Computed values

Calculations on the Ga_Si defect near the interface of SiO₂ with the polar faces of GaN (N-face (000-1) GaN/a-SiO₂ interface 2, site 3.8 Å into the SiO₂, bonded to 4 O) with DFT (r2SCAN) (remark: one site in one model; shallow levels aren't counted) yield a stable charge across the gap of GaN of -1 e.

With a collision-limit estimate on CCSD(T)//PBE0-D3(BJ), we obtain for the gas-phase reaction Si(OMe)3(OAc) → Si(OMe)3 + OAc (remark: not checked against measurements; the program warned about an electronic state) a log10 of an upper bound on the high-pressure rate constant in s⁻¹ (200 °C) of -39.3, a log10 of an upper bound on the high-pressure rate constant in s⁻¹ (300 °C) of -29.1 and a log10 of an upper bound on the high-pressure rate constant in s⁻¹ (400 °C) of -21.8.

With DD-PBE0 on r²SCAN geometries, we obtain for an interstitial Rh atom in a-SiO₂ with an OH:Si ratio of 1:6 (charge state 0, ground-state site in each structural model, averaged over models) (remark: not checked against measurements; the glass is a bond-switching model) a solution energy (against a free Rh atom) of -1.16 eV.

Calculations on the band of the symmetric C-H stretch of CH2 bonded to C and Zn (one mode per cell) at the reacting site after the step O-SiMe3* + ZnEt2 → O-ZnEt* + SiMe3Et (earlier: SiMe3(NMe2) binds at O-H and loses NMe2 as HNMe2) on hydroxylated α-Al2O3(0001), with 15.3 bridging OH per nm² (1.4 nm² cell) with r²SCAN+rVV10 (remark: such values missed their lab check in r2SCAN+rVV10; the product may have lower forms) yield a harmonic wavenumber of 3005 cm-1, an anharmonic wavenumber (Morse estimate) of 2873 cm-1 and a harmonic wavenumber with D in place of H of 2185 cm-1.